In4Al4PNAs6 (I-42m, tetragonal) / TM (remark: doubtful: it includes the strain energy of another functional's geometry) / E_mix (ref. In2Al2PAs3 and In2Al2NAs3, both P-4m2) -7.162 meV atom⁻¹